Computed values

Formula  Space group  Case  Method  N(E) within ~0.2 eV of E$_{F}$ [states/eV per atom]
VW2  -  (001) film, about 13 Å thick ({110} on the underlying cubic axes), with Cr for the outermost W  GGA-PBEsol  0.890
orthorhombic MoAl$_{2}$ intermetallic  Cmmm  (010) slab, 12.1 Å film  PW91  0.931
CaC2-type LaC$_{2}$ (110)  -  16.8 Å film  GGA-PBE  0.359
TiNiSi4  R-3m  (11-20) surface, 7.3 Å film  LDA  0.481